First-principles data

Formula, Space group, Functional, Remark, Formation energy [eV/atom]
WHfSe2Te2, P-6m2, PBE, doubtful: it includes the strain energy of another functional's geometry, -0.60